Calculated properties

- Zn3O4 in Fd-3m: PBE+U density of states within about 0.4 eV of the Fermi energy 0.817 states/eV per atom
- PbCdTi2 in Imma: PBE density of states within about 0.4 eV of the Fermi energy 0.931 states/eV per atom, total energy with respect to the Pmmm-ordered phase -6.060 meV per atom